CuAlS₂ grown at 680 °C (anion share 1, Cu share 0.5) with Be at a doping level of 10^19.58 cm⁻³ by VASP (PBEsol) -> common logarithm of the number of holes per cubic centimeter 20.49, compensating charge density (log10 of the value in cm⁻³) 16.71, supersaturation in energy terms -0.198 eV